crystal & space group & system & theory & remark & result \\
\hline
Ir & Fm-3m & cleavage on the (311) plane, cut between atomic planes 1.16 Å apart & RPBE on rescaled r2SCAN geometries & not checked against measurements & relaxed work of separation (both faces together, in the 1×1 cell) 5.24 J/m²; rigid work of separation (both faces together, unrelaxed) 5.64 J/m²; peak traction (in rigid separation, estimated at r2SCAN's peak opening) 36.5 GPa \\
bare Pt(111) & - & ordered monolayer of the thiol C6H6S (R-SH → RS* + ½ H2, R = phenyl), 4.28 molecules per nm², 2 per cell & rev-vdW-DF2 & - & mean number of bonds to the surface 2.5 per molecule; mean bond length from the molecule's S to the surface's Pt 2.41 Å \\